HF (Cmc21): theory against experiment

Density
- calculated, r2SCAN meta-GGA: 1.9 g/cm³
- calculated, r2SCAN+rVV10: 2.03 g/cm³
- calculated, rev-vdW-DF2: 1.86 g/cm³
- experiment: 1.663 g/cm³ (solid, solid state)